Simulation summary

compound & symmetry & case & theory & density of states within about 0.2 eV of the Fermi energy [states/eV per atom] \\
\hline
TaRu3Ge2 & P4/mmm & (101) surface, 11.4 Å film & GGA-PBEsol & 0.547 \\